Calculated properties

* Ca2 O3 Zn1 in C2/m, monoclinic: DFT (PBEsol) (remark: without LO-TO splitting) highest phonon wavenumber at q = 0 (without LO–TO splitting) 505 cm^-1